DFT results

When Mo on C's site in C [Fd-3m] (charge 0, spin 1, about Td symmetry, nucleus: Mo with 12 C at 1.86 to 2.59 Å, part of the defect and with the most spin) is calculated with hybrid DFT (HSE06) (remark: transition-metal guests' couplings missed their lab check; the orbital term is left out, and may be large), the isotropic hyperfine coupling constant a<sub>iso</sub> of ⁹⁵Mo is 46.6 MHz and the anisotropic ⁹⁵Mo hyperfine constant b (A∥ = a + 2b) is 0.00 MHz.
We ran r2SCAN molecular dynamics on one impact of a neutral 50 eV Ar atom on HCl-treated α-cristobalite SiO<sub>2</sub>(101), 4.9 single silanols and 2.5 added HCl per nm² (incident along the normal, aimed at a point 0.1 Å from the highest Si atom, on a line that passes 1.16 Å from H 0.5 Å above the top and 0.81 Å from O 0.1 Å below the top, slab at 0 K, depths below the host's highest atom, negative above it) (remark: the slab is thin for this impact; one trajectory, not a mean) and found that its depth of the impinging particle after 0.8 fs of simulation time is -3.85 angstrom, its depth of the impinging particle after 5 fs of simulation time is -3.20 angstrom, its depth of the impinging particle after 9.2 fs of simulation time is -2.55 angstrom, its depth of the impinging particle after 13.4 fs of simulation time is -1.90 angstrom, its depth of the impinging particle after 17.6 fs of simulation time is -1.27 angstrom and its depth of the impinging particle after 20.3 fs of simulation time is -0.92 angstrom.
When Si on Al's site next to a vacancy of O in rhombohedral LaAlO3 [R-3c] (charge +1, atom: O with 1 Si at 1.83 Å, 1 Al at 1.99 Å and 4 La at 2.58 to 2.80 Å, 1.8 Å from the defect) is calculated with PBEsol ΔSCF on r2SCAN geometries (remark: such values missed their lab check), the change in oxygen 1s binding energy from its perfect-crystal value is 0.39 eV.
When a Ge atom occupying a C lattice site in Ta<sub>2</sub>AlC [#194] is calculated with RPBE on r2SCAN geometries (remark: not checked against measurements), the defect formation energy of dissolved Ge, carbon chemical potential from diamond, Ge from its bulk is 4.96 eV.
When rutile TiO<sub>2</sub> with 4 Sb_Ti + 1 V_Ti per 16 f.u. (zero-stress geometry in C2/m, lowest-energy atomic arrangement found, directions of the perfect rutile cell, taking a ≤ b) is calculated with DFT (PBEsol) (remark: not checked against measurements; the rutile cell can't hold a distortion that may lower it), the unit-cell edge length a is 4.638 angstrom, the b-axis length is 4.642 angstrom, the unit cell parameter c is 2.986 angstrom, the V/Z is 32.14 Å³ and the maximum absolute deviation of the lattice angles α, β, γ from 90° is 0.7 degrees.
When the NbSi<sub>2</sub>(10-12) surface reaction HCN* → CH* + N* (Si-terminated slab, 3.9 at./nm² of preadsorbed Si) (cell cross-section 1.53 nm^2) is calculated with r2SCAN+rVV10//rev-vdW-DF2 (remark: the same calculation in rev-vdW-DF2 missed its lab check on clean surfaces' barriers; the surface itself rearranges; an adsorbed state may be short-lived; the search may have missed a lower arrangement of the layer), the E<sub>a</sub>,rev (from separately adsorbed products) is 2.00 eV.
We ran harmonic transition-state theory on r2SCAN+rVV10//rev-vdW-DF2 on the reaction Al(CH3)2(Cp)* → Al(CH3)(Cp)* + CH3* on Al/Ru-terminated RuAl(110) (remark: the same calculation in rev-vdW-DF2 missed its lab check on barriers; an adsorbate's ring lies on the surface, and has nearly left its metal; no saddle was found on the path; the slab's lower magnetic state isn't used) and found that its log₁₀ of the forward rate constant k<sub>f</sub> (s⁻¹) at 200 °C is 12.5, its log₁₀ of the forward rate constant k<sub>f</sub> (s⁻¹) at 300 °C is 12.8, its log₁₀ of the forward rate constant k<sub>f</sub> (s⁻¹) at 400 °C is 13.1 and its log10 of the site-normalized backward rate constant in s⁻¹ at unit coverages, 300 °C is 12.0.
When the reaction S(g) → S(surface) on initially clean ZrN(100) after adsorption of 1.2 S atoms per nm² (0.84 nm^2 surface supercell) is calculated with rev-vdW-DF2//r2SCAN+rVV10 (remark: not checked against measurements), the average reaction energy from zero to this coverage is -4.75 eV.
We ran hybrid DFT (HSE06) on an As vacancy near the HfO<sub>2</sub>/In-terminated InAs(001) interface (interface 1, upper (001) surface of InAs, cation-terminated, adjoining HfO<sub>2</sub>: site 5.0 Å within InAs, bonded to 4 In) (remark: one site in one model; the defect moves or rebonds away from this site; not converged with the cell's size; this method missed its lab check) and found that its effective electron correlation energy, U_eff, of the defect in charge state -2 is -0.03 eV.
We ran r2SCAN molecular dynamics on the P recoil in GaP (gallium monophosphide) [#216] (PKA bonded to 4 Ga, 144-atom supercell, T = 0 K, recoil about 3° off [111] and 68° from the direction to a bonded neighbor, impact parameter 2.0 Å with the Ga atom 4.0 Å ahead, single trajectory at a PKA energy of 11.9 eV) and found that its kinetic energy of the primary knock-on atom at 38.09 fs is 2.25 eV, its kinetic energy of the primary knock-on atom at 57.17 fs is 0.85 eV, its kinetic energy of the primary knock-on atom at 87.17 fs is 0.67 eV, its kinetic energy of the primary knock-on atom at 128.91 fs is 0.22 eV, its kinetic energy of the primary knock-on atom at 196.74 fs is 0.12 eV and its kinetic energy of the primary knock-on atom at 290.66 fs is 0.14 eV.
When the aqueous cleavage of the Si-N bond of SiCl(OH)2-NHSiH3 (a cluster model of nitride with leftover Cl) by HO2⁻ (keeping its O-O bond) (3 further explicit waters, etchant at 1 mol/L, associative path) is calculated with r2SCAN-D4/SMD//B3LYP-D4 (remark: this method missed its lab check; the change with temperature is unreliable; ωB97M-V's Si-N barriers are far below those from measured etch rates), the log10 k (Eyring, per bond, k in s⁻¹, 80 °C, 1 M etchant) is 5.6.
We ran r2SCAN+rVV10//rev-vdW-DF2 on CH<sub>3</sub>C(CH<sub>3</sub>)NC(CH<sub>3</sub>)NCH(CH<sub>2</sub>)CH<sub>2</sub>(a) → CH<sub>3</sub>C(CH<sub>2</sub>)NC(CH<sub>3</sub>)NCH(CH<sub>2</sub>)CH<sub>2</sub>(a) + H(a) on the Al-terminated (100) face of NiAl (remark: the same calculation in rev-vdW-DF2 missed its lab check) and found that its activation energy from the adsorbed reactant is 1.32 eV.